DFT results

bare Rh(111), surface Rh atom (bonded to 9 Rh, and to Co of the adsorbate; level with the adsorbate-free surface's top heavy atom; one of 3 alike) beside the adsorbed product of the step Co(C5H5)(CO)* → Co(C5H5)* + CO* (earlier: CoCp(CO)2 dissociates at its bond to CO), coverage 1.01 per nm²; r²SCAN on r²SCAN+rVV10 geometries (remark: may be in another magnetic state; the product may have lower forms); Rh Bader charge (ground state): -0.10 e; Bader charge of Rh with the core hole (hole charge included): -0.22 e; range (max − min) of Rh 3d5/2 shifts over like atoms in the initial-state approximation: 0.06 eV